First-principles data

RPBE on r²SCAN geometries run on initially bare Mo(110), then modified (added H: 10.7 per nm²), recoil ejection of H from the surface, kick along the outward normal to the H atom, which has 3 H-Mo bonds to the surface and is outermost, 0.84 nm² cell at 0 K (remark: the same calculation in r2SCAN missed its lab check on differences between elements' cohesive energies) finished: unrelaxed binding energy of H (cost of removal as a neutral atom, all atoms fixed) = 2.91 eV
PBEsol on r²SCAN geometries run on chlorine-terminated germanium (100) in the 2×1 reconstruction (one Cl at each end of every dimer), recoil ejection of GeCl from the surface, kick 25° from the outward normal at a random open azimuth to the whole GeCl group, which has 3 Ge-Ge bonds to the surface and whose Ge lies 2.03 Å below the highest atom, 1.28 nm² cell at 0 K (remark: the same calculation in r2SCAN missed its lab check on differences between elements' cohesive energies) finished: neutral GeCl removal energy at frozen geometry = 4.69 eV
HSE06 on r²SCAN geometries run on hydroxylated monoclinic HfO2(001), 7.6 bridging OH groups per square nanometre, recoil ejection of Hf from the surface, Hf recoil perpendicular to and away from the surface, site 1.70 Å below the outermost atom, 6 Hf–O surface bonds, cell area 1.06 nm², 0 K (remark: not checked against measurements) finished: unrelaxed binding energy of Hf (cost of removal as a neutral atom, all atoms fixed) = 24.86 eV
RPBE on r²SCAN geometries run on rearranged form of fluorinated wurtzite ZnO(10-10), with F, recoil ejection of F from the surface, θ = 25° from the outward normal, φ random over open azimuths, highest atom F with 2 F-Zn surface bonds, 1.34 nm² cell, T = 0 K (remark: not checked against measurements) finished: unrelaxed binding energy of F (cost of removal as a neutral atom, all atoms fixed) = 4.99 eV
HSE06 on r²SCAN geometries run on amorphous SiO2 bearing OH, reconstructed and then loaded with 0.7 HCl per square nanometre, recoil ejection of HCl from the surface, HCl kicked as a whole along the outward surface normal, no covalent bonds to the surface, Cl 0.22 Å below the highest atom, 1.45 nm² cell, 0 K (remark: not checked against measurements; a learned potential made the glass) finished: neutral HCl removal energy at frozen geometry = 0.43 eV
PBEsol on r²SCAN geometries run on reconstructed amorphous Si3N4 with NH2 and NH, plus 3.4 HCl per nm², recoil ejection of Cl from the surface, kick along the outward normal to the Cl atom, which has no covalent bonds to the surface and lies 1.36 Å below the highest atom, 1.16 nm² cell at 0 K (remark: not checked against measurements; it's an ion on the surface but leaves neutral, so this includes moving an electron; a learned potential made the glass) finished: unrelaxed binding energy of Cl (cost of removal as a neutral atom, all atoms fixed) = 5.34 eV
r²SCAN+rVV10 on r²SCAN geometries run on Cl-modified Si(100) (8.5 Cl atoms/nm² added to the clean p(2×2) buckled-dimer surface), recoil ejection of SiCl2 from the surface, SiCl2 recoiling as a unit along the outward normal, bound to the surface by 2 Si–Si bonds, its Si initially 3.57 Å below the uppermost atom, 1.18 nm² supercell at 0 K (remark: the same calculation in r2SCAN missed its lab check on differences between elements' cohesive energies) finished: neutral SiCl2 removal energy at frozen geometry = 4.20 eV
DFT (r2SCAN) run on Si0.5Ge0.5(100)-(2×1) with one H per dimer atom and 0.8 F per nm² substituted for H, recoil ejection of SiF from the surface, SiF kicked collectively along the outward normal, 2 Si–Si + 1 Si–Ge bonds to the surface, Si depth 1.57 Å below the top atom, cell area 1.22 nm², 0 K (remark: not checked against measurements) finished: neutral SiF removal energy at frozen geometry = 6.26 eV